DFT results

Al/Ru-terminated RuAl(110) with F in a subsurface interstitial position, 4 F* per cell, areal density 5.3 nm⁻², weakest-binding one moved to its minimum-energy site 2.15–4.3 Å under the surface, other F* staying adsorbed; rev-vdW-DF2 (remark: metastable, as a structure with a displaced host atom lies over 1 eV lower); largest F-induced displacement of a host atom (all F atoms in the cell combined) 0.81 Å; substrate deformation energy per supercell caused by all its F atoms 2.24 eV
Al/Co-terminated CoAl(110) with O in a subsurface interstitial position, 3 O* per cell, areal density 4.4 nm⁻², weakest-binding one moved to its minimum-energy site 2.15–4.3 Å under the surface, other O* staying adsorbed; rev-vdW-DF2 (remark: magnetic, but relaxed without spin); largest O-induced displacement of a host atom (all O atoms in the cell combined) 0.61 Å; substrate deformation energy per supercell caused by all its O atoms 2.18 eV
subsurface interstitial B under the Si/Ti-terminated C54-TiSi2(131) surface, axes a < b < c, 1.4 B atoms/nm², most stable site 2.15 to 4.3 Å deep; rev-vdW-DF2; maximum displacement of the host atoms 0.32 Å; elastic strain energy stored in the host lattice 1.08 eV
F at a subsurface interstitial site of Cu(100), F in its lowest-energy position at 2.15–4.3 Å depth, 1.7 atoms nm⁻²; rev-vdW-DF2; maximum displacement of the host atoms 0.74 Å; elastic strain energy stored in the host lattice 1.64 eV
interstitial N impurity in the subsurface of Ru(10-15) (stepped), areal nitrogen concentration 1.0 nm⁻², lowest-energy configuration with the atom in the first 2.15 Å below the surface; rev-vdW-DF2; maximum displacement of the host atoms 0.87 Å; elastic strain energy stored in the host lattice 1.78 eV
the transition state for diffusion of S into the Al-terminated γ-TiAl(110) surface, indices of the four-atom cell, 1.5 S atoms/nm², between its most stable site on the surface and that up to 2.15 Å deep; rev-vdW-DF2 (remark: the saddle leads to a state with a displaced host atom); maximum displacement of the host atoms 2.53 Å; elastic strain energy stored in the host lattice 3.39 eV
barrier-top configuration for P diffusion into stepped Rh(211), 1.4 P atoms/nm², between the most stable surface site and the most stable site 2.15–4.3 Å below the surface; rev-vdW-DF2; maximum displacement of the host atoms 0.86 Å; elastic strain energy stored in the host lattice 3.18 eV
atomic Cl on the Mo(100) surface, 1.3 Cl atoms/nm², most stable site; rev-vdW-DF2; maximum displacement of the host atoms 0.36 Å; elastic strain energy stored in the host lattice 0.07 eV
saddle point for S migration into the Si-terminated (10-12) surface of TaSi2, 1.0 S atoms per nm², between the lowest-energy site up to 2.15 Å below the surface and the lowest-energy site 2.15–4.3 Å below it; rev-vdW-DF2 (remark: the saddle leads to a state with a displaced host atom); maximum displacement of the host atoms 1.13 Å; elastic strain energy stored in the host lattice 4.30 eV